- monoclinic zirconium dioxide in P2_1/c, La atom occupying a Zr lattice site adjacent to a La atom occupying a Zr lattice site, charge -1, spin 1/2, about C1 symmetry, nucleus: Zr with 7 O at 2.07 to 2.20 Å, 2.18 Å from the atom with the most spin: DD-PBE0 on HSE06 geometries (remark: this charge is never the stable one; the isotropic part lacks core polarization) Zr-91 spin-dipolar hyperfine constant A_dip (A∥ = A_iso + 2A_dip) -0.58 MHz
- dehydrated amorphous SiO2 with strained, exposed Si sites and 1.4 free OH/nm², O atom (bonded to C and Si; one of 2 alike) of intact adsorbed SiPh(OMe)3, coverage 0.69 × 10¹⁴ cm⁻²: PBEsol ΔSCF on r²SCAN+rVV10 geometries (remark: its lab check passed, but had no case like this; one small patch, and a learned potential made the glass; the surface is metastable, as it has a lower form; at best metastable, as a reacted form is lower) O 1s BE (vs. E_vac of the adsorbate-free surface, one-point calibration to experiment) 538.86 eV, binding energy offset of the oxygen 1s photoemission peak from the substrate's own peak 0.68 eV
- m-hafnia, F atom occupying an O lattice site adjacent to a Ti atom occupying a Hf lattice site, O site surrounded by 3 Hf atoms averaging 2.08 Å away, m_tot(q = 0) = 1 μB, m_tot(q = -1) = 2 μB: HISS (remark: such values missed their lab check) photon energy of vertical emission on electron capture at charge 0, if radiative 0.06 eV, Franck-Condon photoionization energy for electron release from charge -1 2.21 eV
- amorphous In-Ga-Zn-O (In:Ga:Zn = 1:2:1), O atom (neighbours Ga at 1.85 Å (which has 4 O), Ga at 1.86 Å (4 O), Zn at 2.03 Å (4 O); 3.43 Å from the defect) at an O vacancy (charge 0; the missing O was bonded to 1 In, 1 Ga and 1 Zn; nearest metals In at 1.3 Å, Ga at 1.7 Å, Zn at 3.2 Å, In at 3.4 Å and Zn at 3.5 Å): r2SCAN (remark: such values missed their lab check; a learned potential made the glass; includes a lasting rearrangement of the glass) ¹⁷O C_Q 5.38 MHz, ηQ 0.49